DFT results

formula; case; theory; remark; molecular adsorption energy (negative if bound) [eV]
bare W(110) surface; "tetrakis(tert-butoxo)hafnium adsorbed on a full inhibitor layer of butanethiol (bound by BuSH → C4H9* + S* + ½ H2; 2.7 per nm²), less one molecule per cell,, supercell area of 1.48 nm²"; r²SCAN+rVV10; not checked against measurements; -1.25
bare TiN(100); "RuO4 adsorbed on a full inhibitor layer of butylphosphonic acid (bound by BuPO3H2 → PC4H10O3* + ½ H2; 5.6 per nm²), 1.78 nm² cell"; optB88-vdW//r²SCAN+rVV10; "not checked against measurements; its electronic state is in doubt; the adsorbed precursor is ionized, so this holds only at about one per cell"; -0.83
amorphous Al2O3 with 7.2 OH per nm²; "HfCl4 adsorbed on a full inhibitor layer of acetic acid (bound by AcOH + OH* → C2H3O2* + H2O; 5.4 per nm²), less one molecule per cell,, 1.11 nm² cell"; HSE06-D3(BJ)//r²SCAN+rVV10; "not checked against measurements; includes a rearrangement of the surface; one patch of a glass that a learned potential made; the reference layer relaxed to a lower form; the slab has a lower form"; -1.80
amorphous SiO2 with 4.1 Si-CH3 per nm²; tricarbonyl(trimethylenemethane)ruthenium adsorbed, 1.45 nm² cell; r²SCAN+rVV10; "not checked against measurements; one patch of a glass that a learned potential made; the slab may have a lower form"; -0.54
a-Si₃N₄ slab terminated by NH₂ (4.3 nm⁻²) and NH (4.3 nm⁻²); "(cyclopentadienyl)tris(dimethylamido)hafnium adsorbed on a full inhibitor layer of CF3COOH (bound by CF3COOH + NH2* → C2O2F3* + NH3; 3.4 per nm²), less one molecule per cell,, supercell area of 1.16 nm²"; r²SCAN+rVV10; "not checked against measurements; one patch of a glass that a learned potential made; the slab has a lower form"; -1.03
bare Ru(0001) surface; "(1-ethyl-1,4-cyclohexadiene)(ethylbenzene)ruthenium adsorbed on a full inhibitor layer of acetylacetone (enol) (bound by Hacac → C5H7O2* + ½ H2; 2.5 per nm²), supercell area of 1.57 nm²"; r²SCAN+rVV10; not checked against measurements; -1.04
bare Pt(111) surface; bis(dimethylamino)dimethylsilane adsorbed, supercell area of 1.07 nm²; rev-vdW-DF2//r²SCAN+rVV10; "this method missed its lab check on desorption; its electronic state is in doubt"; -1.58
clean C54-TiSi₂(001) surface; "tetrakis(dimethylamido)hafnium adsorbed on a full inhibitor layer of bis(dimethylamino)dimethylsilane (bound by SiMe2(NMe2)2 → SiC4H12N* + C2H6N*; 1.3 per nm²), less one molecule per cell,, supercell area of 1.57 nm²"; r²SCAN+rVV10; "not checked against measurements; includes a rearrangement of the surface; the slab has a lower form"; -3.21
amorphous HfO2 with 6.7 OH per nm²; bis(2,4-dimethylpentadienyl)ruthenium adsorbed, 1.19 nm² cell; ωB97M-V//r²SCAN+rVV10; "not checked against measurements; one patch of a glass that a learned potential made"; -1.64
OH-terminated amorphous Ta₂O₅ (4.7 OH nm⁻²); pyridine adsorbed, supercell area of 1.27 nm²; optB88-vdW//r²SCAN+rVV10; "not checked against measurements; one patch of a glass that a learned potential made; the slab has a lower form"; -1.52
Si(100)-2×1:H, with a single H on every dimer atom; Si3H8 adsorbed, supercell area of 1.18 nm²; r²SCAN+rVV10; not checked against measurements; -0.43
OH-terminated amorphous InGaZnO₄ (6.9 OH nm⁻²); aniline adsorbed, supercell area of 1.16 nm²; rev-vdW-DF2//r²SCAN+rVV10; "not checked against measurements; one patch of a glass that a learned potential made; the slab has a lower form"; -0.99
Cu₂O(100) with 5.6×10¹⁴ cm⁻² bridging OH (copper native oxide model); "HfCl4 adsorbed on a full inhibitor layer of ethanol (bound by EtOH + OH* → C2H5O* + H2O; 5.6 per nm²), supercell area of 1.43 nm²"; optB88-vdW//r²SCAN+rVV10; not checked against measurements; -0.46
amorphous MoO₃, OH coverage 4.1 nm⁻² (native MoOx model); MoO2Cl2 adsorbed, supercell area of 1.46 nm²; rev-vdW-DF2//r²SCAN+rVV10; "not checked against measurements; one patch of a glass that a learned potential made"; -0.75
hydroxylated m-ZrO₂(1̄11) surface (4.5 bridging OH/nm²); "bis(ethylcyclopentadienyl)ruthenium adsorbed on a full inhibitor layer of 3-hexyne (bound by hexyne + H* → C6H11*; 3.0 per nm²), less one molecule per cell,, supercell area of 1.33 nm²"; ωB97M-V//r²SCAN+rVV10; "not checked against measurements; the reference layer relaxed to a lower form"; -0.97
4H-SiC(0001) with each outermost Si atom capped by a single OH; HfCl4 adsorbed, supercell area of 0.98 nm²; rev-vdW-DF2//r²SCAN+rVV10; "not checked against measurements; on the hexagonally stacked one of this polytype's two terraces"; -0.83
bare Mo(110) surface; "tetrakis(dimethylamido)molybdenum adsorbed on a full inhibitor layer of aniline (bound by aniline → C6H6N* + ½ H2; 2.6 per nm²), supercell area of 1.54 nm²"; rev-vdW-DF2//r²SCAN+rVV10; not checked against measurements; -0.67
w-CoO(0001) with a bridging OH density of 5.7 × 10¹⁴ cm⁻² (Co native oxide model); "MoCl5 adsorbed on a full inhibitor layer of acetic acid (bound by AcOH + OH* → C2H3O2* + H2O; 5.7 per nm²), supercell area of 1.40 nm²"; r²SCAN+rVV10; "not checked against measurements; its electronic state is in doubt; the adsorbed precursor is ionized, so this holds only at about one per cell"; -0.95
bare Cu(111) surface; "(cyclopentadienyl)tris(dimethylamido)hafnium adsorbed on a full inhibitor layer of ethanol (bound by EtOH → C2H5O* + ½ H2; 4.7 per nm²), less one molecule per cell,, supercell area of 1.48 nm²"; rev-vdW-DF2//r²SCAN+rVV10; "not checked against measurements; the inhibitors move aside, over an unknown barrier"; -0.70